Computed values

r2SCAN predicts that Pd₂Cu₁₀AuZn₃Sb₂ (space group No. 139) has a magnetic moment of 0.00 μB per atom.
r2SCAN predicts that C15 TaCr₂ has a magnetic moment of 0.00 μB per atom.
r²SCAN+U+rVV10 gives Cu₃O₄ (space group No. 15) (remark: the magnetic order is undecided) a magnetic moment of 0.14 μB per atom.
HSE06 gives ScInS₂ (space group No. 194) a magnetic moment of 0.00 μB per atom.